formula & method & ρ [g/cm³] & energy relative to competing phases [meV atom⁻¹] & cohesive energy [eV per atom] & electronic density of states at the Fermi level N(E_F) [per eV per atom] \\
\hline
CsCl-type WTa & r2SCAN & 18.03 & 9 & 8.06 & 0.78 \\